Within ωB97M-V//ωB97X-D3(BJ), the gas-phase dissociative electron attachment e⁻ + Si(NMe2)(OEt) → Si(NMe2)⁻ + OEt (remark: not checked against measurements; a ground state's spin is unsure; a structure keeps a stray imaginary mode) is found to have an Eth (thermochemical, 0 K) of 4.53 eV. the gas-phase dissociative ionization e⁻ + iPrCpH → C8H11⁺ (SMILES C[C](C)C1=CC=CC1) + H + 2 e⁻ (parent molecule: 1-isopropylcyclopentadiene) was studied in CCSD(T)//ωB97X-D3(BJ), where its Eth (thermochemical, 0 K) equals 9.72 eV. Within r2SCAN-D4//ωB97X-D3(BJ), the gas-phase dissociative ionization e⁻ + SiF2(OtBu) → SiF(OtBu)⁺ + F + 2 e⁻ (remark: not checked against measurements) is found to have an Eth (thermochemical, 0 K) of 13.53 eV. the gas-phase ion-pair formation e⁻ + TaF2Cl3 → TaFCl3⁺ + F⁻ + e⁻ was studied in r2SCAN-D4//ωB97X-D3(BJ) (remark: not checked against measurements), where its Eth (thermochemical, 0 K) equals 9.55 eV. the gas-phase ion-pair formation e⁻ + Pd(acac) → Pd⁺ + acac⁻ + e⁻ (acac: acetylacetonato) was studied in PBE0-D3(BJ)//ωB97X-D3(BJ) (remark: not checked against measurements), where its Eth (thermochemical, 0 K) equals 8.22 eV. Within PBE0-D3(BJ)//ωB97X-D3(BJ), the gas-phase dissociative electron attachment e⁻ + W(vinyl)Cl5 → W(vinyl)Cl4 + Cl⁻ (remark: not checked against measurements) is found to have an Eth (thermochemical, 0 K) of -1.58 eV. Within B2GP-PLYP-D3(BJ)//ωB97X-D3(BJ), the electron-impact fragmentation of MoBr₅ gas into the cation MoBr₄⁺ and the atomic anion Br⁻ (remark: not checked against measurements) is found to have an Eth (thermochemical, 0 K) of 6.42 eV. the gas-phase ion-pair formation e⁻ + ZrCl(OH)3 → ZrCl(OH)2⁺ + OH⁻ + e⁻ was studied in CCSD(T)//ωB97X-D3(BJ) (remark: not checked against measurements), where its Eth (thermochemical, 0 K) equals 10.57 eV. dissociative ionization of gaseous SiCl(OH)₂ to SiCl(OH)⁺ + OH + 2e⁻ by electron impact was studied in ωB97M-V//ωB97X-D3(BJ) (remark: not checked against measurements), where its Eth (thermochemical, 0 K) equals 12.70 eV. Within PBE0-D3(BJ)//ωB97X-D3(BJ), non-resonant production of the fragment ion pair Mo⁺ + PF₃⁻ by electron impact on gaseous Mo(PF₃) (remark: not checked against measurements; a ground state's spin is unsure) is found to have an Eth (thermochemical, 0 K) of 7.58 eV. Within PBE0-D3(BJ)//ωB97X-D3(BJ), the gas-phase dissociative ionization e⁻ + Mn(MeCp)(CO) → Mn(CO)⁺ + MeCp + 2 e⁻ (remark: not checked against measurements) is found to have an Eth (thermochemical, 0 K) of 9.87 eV. Within r2SCAN-D4//ωB97X-D3(BJ), the gas-phase dissociative ionization e⁻ + GaMe(NEt2) → Ga(NEt2)⁺ + CH3 + 2 e⁻ (remark: not checked against measurements) is found to have an Eth (thermochemical, 0 K) of 8.22 eV. Within CCSD(T)//ωB97X-D3(BJ), the electron-impact fragmentation of Co(O)H₂ gas into a rearranged CoH₂⁺ cation and the atomic anion O⁻ (remark: not checked against measurements; some of this molecule's thresholds have a large triples correction; spin-contaminated; a species has a lower, rearranged form; the neutral has a lower form) is found to have an Eth (thermochemical, 0 K) of 9.42 eV. Within B2GP-PLYP-D3(BJ)//ωB97X-D3(BJ), the dissociative (e,2e) ionization of gas-phase Al(NH₃) to Al⁺ and neutral NH₃ (remark: not checked against measurements; a structure keeps a stray imaginary mode) is found to have an Eth (thermochemical, 0 K) of 6.35 eV. the gas-phase dissociative electron attachment e⁻ + allyl → CH2=C=CH2 + H⁻ (parent molecule: allyl radical) was studied in PBE0-D3(BJ)//ωB97X-D3(BJ) (remark: not checked against measurements), where its Eth (thermochemical, 0 K) equals 1.90 eV. the ion-pair process e⁻ + ZrF₄(NH₃) → [ZrF₄]⁻ + [NH₃]⁺ + e⁻ (gas phase) was studied in PBE0-D3(BJ)//ωB97X-D3(BJ) (remark: not checked against measurements), where its Eth (thermochemical, 0 K) equals 10.38 eV. Within PBE0-D3(BJ)//ωB97X-D3(BJ), H-atom loss on electron ionization of gaseous N₂H (products: N₂⁺ + H + 2 e⁻) (parent molecule: diazenyl radical) (remark: not checked against measurements; the neutral has a lower form) is found to have an Eth (thermochemical, 0 K) of 15.63 eV. the gas-phase dissociative ionization e⁻ + ZnMe(NC4H8) → ZnMe⁺ + NC4H8 + 2 e⁻ (ligand: pyrrolidino) was studied in B2GP-PLYP-D3(BJ)//ωB97X-D3(BJ) (remark: not checked against measurements), where its Eth (thermochemical, 0 K) equals 10.20 eV. the gas-phase dissociative electron attachment e⁻ + SiMeI3 → SiMeI2⁻ + I was studied in B2GP-PLYP-D3(BJ)//ωB97X-D3(BJ) (remark: not checked against measurements), where its Eth (thermochemical, 0 K) equals 0.52 eV. the gas-phase dissociative ionization e⁻ + Mo(NtBu)F → Mo(NtBu)⁺ + F + 2 e⁻ was studied in PBE0-D3(BJ)//ωB97X-D3(BJ) (remark: not checked against measurements), where its Eth (thermochemical, 0 K) equals 12.03 eV. the ionizing electron–InF₃(CO) collision producing InF₃ + CO⁺ + 2e in the gas phase was studied in PBE0-D3(BJ)//ωB97X-D3(BJ) (remark: not checked against measurements), where its Eth (thermochemical, 0 K) equals 14.47 eV. Within r2SCAN-D4//ωB97X-D3(BJ), gas-phase negative ion formation via e⁻ + SiBr₂I → SiBrI + Br⁻ (remark: not checked against measurements) is found to have an Eth (thermochemical, 0 K) of -0.80 eV. the gas-phase dissociative ionization e⁻ + GaMe(vinyl) → GaMe + C2H3⁺ + 2 e⁻ was studied in CCSD(T)//ωB97X-D3(BJ) (remark: not checked against measurements), where its Eth (thermochemical, 0 K) equals 10.36 eV. Within ωB97M-V//ωB97X-D3(BJ), the gas-phase dissociative electron attachment e⁻ + GeCl3(NHMe) → GeCl2(NHMe) + Cl⁻ (remark: not checked against measurements) is found to have an Eth (thermochemical, 0 K) of 0.25 eV.